Q: What does DFT-r2SCAN give for hexagonal CrRu$_{3}$ [P6$_{3}$/mmc, No. 194]?
A: The formation enthalpy is 0.0 eV/atom.

Task: estimate the DD-RSH-CAM with spin-orbit coupling result for GeSiSe3 [C2/m].
Answer: calculated smallest vertical gap relative to the band gap E$_{g}$, both from DD-RSH-CAM 0.03 eV

Task: estimate the DD-RSH-CAM result for zinc-blende beryllium sulphide.
Answer: calculated smallest vertical gap relative to the band gap E$_{g}$, both from DD-RSH-CAM 2.77 eV

Q: What does r2SCAN+rVV10 give for a (010)-oriented orthorhombic RbCdScTe$_{3}$ surface [Cmcm, No. 63]?
A: The surface energy γ is 0.3 J/m2.

Task: estimate the r2SCAN+rVV10 result for monoclinic bismuth tetroxide [C2/c, No. 15].
Answer: highest pure quadrupole resonance frequency of bismuth-209 81.2 MHz

Q: What does Boltzmann equation in r2SCAN+rVV10, with Hg's mass set to 65.4 give for defect chalcopyrite HgIn$_{2}$Te$_{4}$ (temperature: 300, mass of: Hg, mass: 65.4)?
A: The average lattice thermal conductivity at 300 K (BTE, r2SCAN) with the atomic mass of one element changed is 2.08 W/m·K, the largest eigenvalue of κ$_{lat}$ (r2SCAN, phonon BTE, T = 300 K, one element's mass altered) is 2.12 W/m·K, the minimum over directions of the lattice thermal conductivity κ$_{l}$ at 300 K from r2SCAN Boltzmann transport with mass substitution on one element is 2.06 W/m·K, the r2SCAN-BTE phonon thermal conductivity anisotropy factor (highest/lowest direction) at 300 K after changing the atomic mass of one element is 1.03, the κ$_{lat}$ (avg., isotopically pure, 300 K, r2SCAN-BTE, mass of one element modified) is 2.09 W/m·K and the r²SCAN BTE mode-averaged phonon linewidth normalized by frequency at 300 K with mass substitution on one element is 1.72 %.

Q: What does DFT-r2SCAN give for Ga4TeSe3 [P63mc]?
A: The r2SCAN electronic dielectric constant is 7.32.

Q: What does DFT-r2SCAN give for rhombohedral Hf$_{4}$BN$_{3}$ [R-3m, No. 166]?
A: The calculated density is 13.05 g/cm^3, the energy relative to competing phases is 74 meV per atom, the atomisation energy per atom is 7.34 eV/atom and the density of states at the Fermi level is 0.22 per eV per atom.

Task: estimate the G₀W₀@r2SCAN result for ZrGeTe [P4/nmm] (start: r²SCAN).
Answer: τ$_{e}$ at 2 eV (G₀W₀) 12.5 fs, inelastic mean free path (IMFP) of 2 eV electrons from G₀W₀ 4.6 nm, τ$_{h}$ at 2 eV (G₀W₀) 12.9 fs, G0W0 hole inelastic mean free path at 2 eV 5.8 nm and inelastic mean free path (IMFP) of 5 eV electrons from G₀W₀ 1.0 nm

Task: estimate the MPB, on r2SCAN with the gap of HSE06 result for trigonal SrMg$_{2}$N$_{2}$ [P-3m1, No. 164].
Answer: minimum waveguide pitch (two guides, λ = 1310 nm) 1635 nm

Q: What does DFT-HSE06 give for orthorhombic Zn$_{2}$SnSiN$_{4}$ [Pmn2$_{1}$, No. 31]?
A: The V/N is 12 Å3/atom.

Task: estimate the Boltzmann equation in r2SCAN+rVV10 result for Ga2SiTe [I-42d].
Answer: ratio of coherence conductivity κ$_{c}$ to total lattice thermal conductivity κ$_{L}$ at 300 K (BTE with the r2SCAN functional) 1.00 %, κ$_{L}$,max/κ$_{L}$,min at 300 K (r2SCAN, BTE) 1.15, minimum principal component of κ$_{ph}$(300 K) from the BTE at the r²SCAN level 11.13 W/m·K, r2SCAN Boltzmann-equation mean phonon linewidth relative to frequency at 300 K 0.60 % and mean phonon thermal conductivity κ$_{ph}$ at 300 K calculated using r2SCAN with van der Waals corrections 12.2 W/m·K